Calculated properties

hybrid DFT (HSE06) run on ZnAs2O4 (P42/mbc) finished: calculated bandgap energy = 4.20 eV